Computed values

bare Cu(111) vs. AlN(0001) with every outermost Al atom capped, NH₂:NH₃ = 3:1, initial uptake of trichloro(cyclopentadienyl)hafnium with no inhibitor, precursor at 10 Pa
functional: transition-state theory on optB88-vdW//r2SCAN+rVV10 (no better than guessing on published processes)
remark: r2SCAN+rVV10 missed its lab check on sticking probabilities; first steps on ideal surfaces, not a film's selectivity; the limits are for a further step that takes 1 s or no time; this approach missed its lab check on selectivity
lower limit of log10 of the uptake-rate ratio Cu(111)/AlN at 150 °C: 3.4
lower limit of log10 of the uptake-rate ratio Cu(111)/AlN at 250 °C: 0.7
lower limit of log10 of the uptake-rate ratio Cu(111)/AlN at 350 °C: -1.1
maximum log10 ratio of uptake rates, Cu(111) over AlN, at 150 °C (upper bound): 12.3
maximum log10 ratio of uptake rates, Cu(111) over AlN, at 250 °C (upper bound): 11.0
maximum log10 ratio of uptake rates, Cu(111) over AlN, at 350 °C (upper bound): 9.8